r²SCAN+U shifted to the HSE06 gap predicts that Li7Mn5O12 (P-1, no. 2) has a refractive index at 589 nm (at 17° from c) of 2.10, a refractive index at 589 nm (at 57° from b) of 2.24 and a refractive index at 589 nm (at 28° from a) of 2.35.

r2SCAN gives BiCu6S6 (Cm, no. 8) a plasma frequency of 2.62 eV, a rms Fermi velocity of 2.91 ×10⁵ m/s, a resistivity times mean free path of 21.7 ×10⁻¹⁶ Ω m², a lowest plasma frequency of 1.53 eV, a highest plasma frequency of 3.45 eV and a resistivity times mean free path along best axis of 12.5 ×10⁻¹⁶ Ω m².

r2SCAN predicts that Ca2NiC4 (Ibam, no. 72) has a quadrupole coupling size (Ni) of 2.82 MHz and a highest NQR line (Ni) of 1.62 MHz.

r2SCAN predicts that Rh2ZnGa (P4/mmm, no. 123) has an electrons per atom (filled shells, Rh 4d) of 8.6, a band centre from the Fermi level (filled shells, Rh 4d) of -2.38 eV, an electrons per atom (filled shells, Zn 3d) of 10, a band centre from the Fermi level (filled shells, Zn 3d) of -7.00 eV, an electrons per atom (filled shells, Ga 4s) of 1.1 and a band centre from the Fermi level (filled shells, Ga 4s) of -7.47 eV.

r2SCAN predicts that BaAcNpO6 (P-31c, no. 163) has a distance to the next valence band of 0.13 eV.

r²SCAN+rVV10 predicts that Y6Ge2PTe3 (C2/m, no. 12) has an interband ε2 (0.5 eV) of 1.3, an interband ε2 (0.75 eV) of 0.74, an interband ε2 (1 eV) of 1.7, an interband ε2 (1.25 eV) of 6.3, an interband ε2 (1.5 eV) of 11 and an interband ε2 (2 eV) of 9.8.

r2SCAN predicts that K2AcReN4 (I-4) has a mean electron effective mass of 0.86 m_e.

r²SCAN+rVV10 predicts that Tb3SiBr3 (I4132) has a mean Bader charge (Tb) of 1.54 e, a mean Bader charge (Si) of -2.18 e and a mean Bader charge (Br) of -0.81 e.

r2SCAN gives BaPt2ZnGa (I-4m2, no. 119) an elastic constant (C11) of 124 GPa, an elastic constant (C12) of 59.2 GPa, an elastic constant (C13) of 79.9 GPa, an elastic constant (C33) of 120 GPa, an elastic constant (C44) of 32.6 GPa and an elastic constant (C66) of 11.7 GPa.

r2SCAN gives Hf4AlGe (I422, no. 97) an absorption of a small sphere in water (400 to 700 nm) of 14 μm²/μm³ and an absorption of a small sphere in water (700 to 1350 nm) of 6.3 μm²/μm³.

r2SCAN gives Cu8TeS4 (Cm) an electrons per atom (filled shells, S 3p) of 4.9 and a band centre from the Fermi level (filled shells, S 3p) of -3.90 eV.

r²SCAN+rVV10 predicts that RbAm2SbS8 (Cm, no. 8) has a nearest neighbours (S–S) of 2.03 Å, a nearest neighbours (Sb–S) of 2.43 Å, a nearest neighbours (Am–S) of 2.72 Å and a nearest neighbours (Rb–S) of 3.25 Å.

r²SCAN+rVV10 shifted to the HSE06 gap gives C12H12CdCl2N2O2 (P-1, no. 2) an onset of direct absorption at 1 per μm of 3.89 eV, a calculated onset above band gap of 0.25 eV, an onset of direct absorption at 10 per μm of 3.91 eV, a direct absorption at 589 nm of 0.00 per μm and an efficiency of an ideal solar cell 0.5 μm thick by direct absorption of 0.1 %.

r2SCAN predicts that Rh4SnAs3 (Pm, no. 6) has a mean Bader basin volume (Rh) of 16.2 Å³, a mean Bader basin volume (Sn) of 16.8 Å³ and a mean Bader basin volume (As) of 16.2 Å³.

r2SCAN predicts that Cs2Ti(IO3)6 (R-3, no. 148) has a distance to the next valence band of 0.14 eV.

r2SCAN gives Hf3ZrN (Cm, no. 8) a shear modulus of 70.9 GPa, a Young's modulus of 181 GPa, a Poisson ratio of 0.28, a density of 11.3 g/cm³, a hydrostatic bulk modulus of 137 GPa and a universal anisotropy index of 0.29.

r2SCAN predicts that Ti3NbMn8 (P3m1, no. 156) (remark: metallic, and in good metals electrons carry most of the heat) has a bulk over shear modulus of 0.90, a longitudinal sound speed of 5.80 km/s, a transverse sound speed of 3.88 km/s, a mean sound speed of 4.24 km/s, a Debye temperature of 520 K and a minimum lattice thermal conductivity of 1.3 W/(m K).

r²SCAN+rVV10 predicts that C10H12CuN4O4 (P21/c, no. 14) has a nearest neighbours (N–H) of 1.02 Å, a nearest neighbours (C–H) of 1.08 Å, a nearest neighbours (C–O) of 1.24 Å, a nearest neighbours (C–N) of 1.34 Å and a nearest neighbours (Cu–N) of 1.95 Å.

r2SCAN gives AgMgF4 (P21/c) a gap slope with pressure of 1.4 meV/GPa, a calculated gap slope with log volume of -0.11 eV, a calculated least direct gap slope with log volume of 0.02 eV, a log moment slope with log volume of 0.23 and a hydrostatic bulk modulus of 81.9 GPa.

r2SCAN predicts that BiZn2IrO8 (Cmmm, no. 65) has a bulk over shear modulus of 2.66, a longitudinal sound speed of 5.37 km/s, a transverse sound speed of 2.68 km/s, a mean sound speed of 3.01 km/s, a Debye temperature of 397 K and a minimum lattice thermal conductivity of 1.2 W/(m K).

r2SCAN gives Zr2Pd2Sn (P4/mbm, no. 127) a nearest neighbours (Pd–Pd) of 2.71 Å, a nearest neighbours (Zr–Pd) of 2.74 Å and a nearest neighbours (Pd–Sn) of 2.93 Å.

HSE06 predicts that KNi3(PO4)(P2O7) (P21/c, no. 14) has a sizes of the largest moments within atomic spheres (Ni) of 1.76 μB.

HSE06 gives Li2PaPuSe4 (P2/m) a calculated band gap of 0.00 eV.

r²SCAN+rVV10 predicts that C16H13BN2 (P21) has a field gradient Vzz (B) of 2.84 ×10²¹ V/m², a field gradient's asymmetry (B) of 0.34, a quadrupole coupling size (B) of 2.78 MHz and a highest NQR line (B) of 1.42 MHz.

r2SCAN gives Nb5V5Si6 (Pm, no. 6) a formation energy of -0.67 eV/atom.

r2SCAN gives MnPdCu2 (P4/mmm, no. 123) a colour CIELAB (L*) of 83, a colour CIELAB (a*) of -5, a colour CIELAB (b*) of 2 and a colour CIELAB (C*) of 6.

r²SCAN+rVV10 gives K2Ca3Br8 (C2/m) an electron mass (along b) of 0.37 m_e, an electron mass (at 7° from c) of 0.45 m_e and an electron mass (at 7° from the normal to the bc plane) of 0.49 m_e.

r2SCAN predicts that Cd2(SeO4)(OH)2 (C2/c) has an electrons per atom (filled shells, O 2p) of 5.0 and a band centre from the valence band top (filled shells, O 2p) of -2.58 eV.

r²SCAN+U predicts that TlFeCrF6 (Cc, no. 9) has a formation energy of -2.63 eV/atom.

r2SCAN gives Sr2Pd3AuAl4 (P-4m2, no. 115) a field gradient Vzz (Sr) of 1.56 ×10²¹ V/m², a field gradient's asymmetry (Sr) of 0.34, a quadrupole coupling size (Sr) of 11.5 MHz and a highest NQR line (Sr) of 1.90 MHz.

r2SCAN gives ordered ScIn1.5Ga1.5 (Pmmm, no. 47) a field gradient Vzz (Sc) of -0.27 ×10²¹ V/m², a field gradient's asymmetry (Sc) of 0.37, a quadrupole coupling size (Sc) of 1.45 MHz and a highest NQR line (Sc) of 0.307 MHz.

r2SCAN gives NbCo4Zn (F-43m, no. 216) a formation energy of -0.03 eV/atom.